First-principles data

| Formula | Symmetry | System | Method | Remark | Calculated band gap [eV] |
|---|---|---|---|---|---|
| Cu4Zn2SnGeSe8 | C2 | at 1 GPa | hybrid DFT (HSE06) | - | 1.1 |
| ZnNi3S4 | P-43m, No. 215 | - | PBEsol+DMFT | - | 0.0 |
| C18H14O2Se2 | P-1, No. 2 | +1.5% biaxial strain in the (010) plane, other dimensions held | PBEsol+D3(BJ) | - | 0.8 |
| Pd4Ag5 | C2/m, No. 12 | - | HSEsol | - | 0.0 |
| BeHg3S4 | P-43m, No. 215 | - | evGW0@r2SCAN | - | 1.2 |
| Si3N | Cmmm | at 1.5 GPa | HSEsol | - | 0.0 |
| FrKNaBi | P-3m1, No. 164 | on the lattice of FrKNaSb | hybrid DFT (HSE06) | - | 0.3 |
| Hf2ZrTaO8 | Pmm2, No. 25 | - | DFT-PBEsol | - | 0.0 |
| CsKMgPb | Amm2 | - | r2SCAN-L | doubtful: the gap is so narrow that the bands may be crossed or inverted | 0.0 |
| Ge2Sb2Se5 | Cm, No. 8 | +1.5% uniaxial strain along [100], other dimensions held | GW (G0W0 from HSE06) | doubtful | 0.3 |
| LiScPdGe | P-43m | - | hybrid DFT (HSE06) | - | 0.0 |
| CoNi3Sn2 | P-3m1, No. 164 | -3.6% biaxial strain in the (0001) plane | DFT (LDA) | - | 0.0 |